Computed values

Within ωB97X-D3(BJ), gaseous Rh(CO)(PF3) (name: carbonyl(trifluorophosphine)rhodium) is found to have a r(Rh-C) of 1.878 Å, a r(Rh-P) of 2.141 Å and a C–Rh–P valence angle of 98 °. the gas-phase ligand exchange Rh(cod)Cp + AlCl3 → Rh(cod)Cl + AlCpCl2 (cod: 1,5-cyclooctadiene) was studied in ωB97X-D3(BJ), where its d(Rh-C) for the reacting bond of reactant 1 equals 2.22 Å, its MBO(Rh–C) for the reacting bond in the first reactant equals 1.81, its Hirshfeld charge of Rh in the first reactant equals 0.35 e, its R_Al–Cl (reacting bond in reactant 2) equals 2.07 Å, its MBO(Al–Cl) for the reacting bond in the second reactant equals 1.27 and its net atomic charge of Al in the second reactant from Hirshfeld analysis equals 0.54 e. gaseous Rh(CO)(PF3)⁻ (singlet, anion of: carbonyl(trifluorophosphine)rhodium) was studied in ωB97X-D3(BJ), where its r(Rh-C) equals 1.841 Å, its r(Rh-P) equals 2.074 Å and its C–Rh–P valence angle equals 120 °. Within ωB97X-D3(BJ), the transition state of the gas-phase protolysis Rh(CH2CHCHCH2)Cp + N2H4 → Rh(CH2CHCHCH2)(NH2NH) + CpH (on the singlet surface) is found to have a Rh···C separation in the bond undergoing cleavage of 2.50 Å, a bond order (Mayer) of the Rh–C bond undergoing cleavage of 0.58, a H···N separation in the bond undergoing cleavage of 1.37 Å, a bond order (Mayer) of the H–N bond undergoing cleavage of 0.31, a length of the forming Rh–N bond of 2.03 Å and a Mayer bond order of the forming Rh-N bond of 0.84. Within ωB97X-D3(BJ), gaseous Rh(CO)⁻ (singlet, anion of: carbonylrhodium) is found to have a r(Rh-C) of 1.723 Å. the ligand redistribution Rh(CH2CHCH2)3(g) + SiH2Cl2(g) → RhH(CH2CHCH2)2(g) + SiHCl2CH2CHCH2(g) was studied in ωB97X-D3(BJ), where its d(Rh-C) for the reacting bond of reactant 1 equals 2.13 Å, its MBO(Rh–C) for the reacting bond in the first reactant equals 1.77, its Hirshfeld charge of Rh in the first reactant equals 0.39 e, its R_Si–H (reacting bond in reactant 2) equals 1.47 Å, its MBO(Si–H) for the reacting bond in the second reactant equals 0.94 and its net atomic charge of Si in the second reactant from Hirshfeld analysis equals 0.35 e. the gas-phase ligand exchange Rh(CH2CHCHCH2)Cp + AlH3 → RhH(CH2CHCHCH2) + AlH2Cp was studied in ωB97X-D3(BJ), where its d(Rh-C) for the reacting bond of reactant 1 equals 2.20 Å, its MBO(Rh–C) for the reacting bond in the first reactant equals 1.89, its Hirshfeld charge of Rh in the first reactant equals 0.34 e, its R_Al–H (reacting bond in reactant 2) equals 1.59 Å, its MBO(Al–H) for the reacting bond in the second reactant equals 0.95 and its net atomic charge of Al in the second reactant from Hirshfeld analysis equals 0.49 e. an intermediate of the gas-phase ligand exchange Rh(cod)Cp + AlH3 → RhH(cod) + AlH2Cp (singlet, with both the old and the new bonds; cod: 1,5-cyclooctadiene) was studied in ωB97X-D3(BJ), where its r_Rh–C (bond cleaved in the reaction) equals 2.28 Å, its MBO(Rh–C) for the bond broken during the reaction equals 0.73, its r_Al–H (bond cleaved in the reaction) equals 1.75 Å, its MBO(Al–H) for the bond broken during the reaction equals 0.43, its rhodium–hydrogen distance for the bond that the reaction forms equals 1.63 Å and its Mayer bond order of the new Rh–H bond made by the reaction equals 0.54. gaseous RhMeF2⁻ (doublet, anion of: difluoro(methyl)rhodium) was studied in ωB97X-D3(BJ), where its r(Rh-C) equals 1.989 Å, its central atom–ligand distance d(Rh–F) equals 1.962 Å, its smallest angle subtended at rhodium by its carbon and fluorine neighbours equals 93 °, its ∠(C–Rh–F)_max equals 94 ° and its fluorine–rhodium–fluorine angle equals 173 °. Within ωB97X-D3(BJ), the transition state of the gas-phase ligand exchange Rh(C2H4)2Cp + AlH3 → RhH(C2H4)2 + AlH2Cp (singlet pathway, elementary step 1 of 2) is found to have a r_Rh–C (bond cleaved in the reaction) of 2.18 Å, a MBO(Rh–C) for the bond broken during the reaction of 1.51, a r_Al–H (bond cleaved in the reaction) of 1.60 Å, a MBO(Al–H) for the bond broken during the reaction of 0.78, a rhodium–hydrogen distance for the bond that the reaction forms of 2.28 Å and a Mayer bond order of the new Rh–H bond made by the reaction of 0.17. Within ωB97X-D3(BJ), the transition state of the gas-phase ligand exchange RhCp(CO)2 + Al(CH3)3 → Rh(CH3)(CO)2 + Al(CH3)2Cp (on the singlet surface) is found to have a Rh···C separation in the bond undergoing cleavage of 2.22 Å, a bond order (Mayer) of the Rh–C bond undergoing cleavage of 0.87, an Al···C separation in the bond undergoing cleavage of 2.29 Å, a bond order (Mayer) of the Al–C bond undergoing cleavage of 0.38, a length of the forming Rh–C bond of 2.16 Å and a Mayer bond order of the forming Rh-C bond of 0.72. gaseous Rh(CO)(PMe3)⁺ (singlet, cation of: carbonyl(trimethylphosphine)rhodium) was studied in ωB97X-D3(BJ), where its central atom–ligand distance d(Rh–C) equals 1.816 Å, its r(Rh-P) equals 2.184 Å and its C–Rh–P valence angle equals 87 °. Within ωB97X-D3(BJ), the ligand redistribution RhCl3(g) + Al(C2H5)3(g) → Rh(C2H5)Cl2(g) + Al(C2H5)2Cl(g) (remark: a ground state's spin is unsure) is found to have a d(Rh–C) of the new bond in the first product of 1.96 Å, a MBO of the newly formed Rh–C bond in product 1 of 1.03 and a Hirshfeld stockholder charge on the first product's rhodium atom of 0.39 e. Within ωB97X-D3(BJ), the reactant complex of the gas-phase protolysis Rh(cod)Cp + HCOOH → Rh(HCOO)(cod) + CpH (singlet; cod: 1,5-cyclooctadiene) is found to have a r_Rh–C (bond cleaved in the reaction) of 2.20 Å, a MBO(Rh–C) for the bond broken during the reaction of 1.88, a r_H–O (bond cleaved in the reaction) of 0.99 Å, a MBO(H–O) for the bond broken during the reaction of 0.87, a rhodium–oxygen distance for the bond that the reaction forms of 3.49 Å and a Mayer bond order of the new Rh–O bond made by the reaction of 0.00. gaseous RhMeF2⁺ (quartet, cation of: difluoro(methyl)rhodium) was studied in ωB97X-D3(BJ), where its r(Rh-C) equals 2.066 Å, its central atom–ligand distance d(Rh–F) equals 1.795 Å, its smallest angle subtended at rhodium by its carbon and fluorine neighbours equals 93 °, its ∠(C–Rh–F)_max equals 95 ° and its fluorine–rhodium–fluorine angle equals 172 °. the transition state of the gas-phase silylation RhCp(CO)2 + SiH4 → Rh(SiH3)(CO)2 + CpH (singlet pathway, elementary step 2 of 2) was studied in ωB97X-D3(BJ), where its r_Rh–C (bond cleaved in the reaction) equals 2.32 Å, its MBO(Rh–C) for the bond broken during the reaction equals 1.01, its r_H–Si (bond cleaved in the reaction) equals 3.22 Å, its MBO(H–Si) for the bond broken during the reaction equals 0.00, its rhodium–silicon distance for the bond that the reaction forms equals 2.37 Å and its Mayer bond order of the new Rh–Si bond made by the reaction equals 0.82.